DFT results

DFT-HSE06 gives Ga₅P₂AsSb₂ (R3m) a calculated band gap of 0.28 eV. DFT-PBEsol gives Ti₂NAs (P6₃/mmc) a density of states N(E) averaged over approximately EF ± 0.2 eV of 0.379 states/eV per atom, a Hill shear modulus of 115.3 GPa, a VRH Young's modulus of 289.0 GPa, a C11 of 303.7 GPa, a C12 of 126.9 GPa and a C13 of 139.8 GPa.